Computed values

At the optB88-vdW//rev-vdW-DF2 level, the step HI* + Cl* → HCl* + I* on Mo(110) with a preadsorbed Cl coverage of 8.9 nm⁻² (surface cell area 1.12 nm²) (remark: not checked against measurements; the layer rearranges into a higher form than its reference, and a lower one may exist) shows a reaction energy with each species adsorbed separately of -0.07 eV.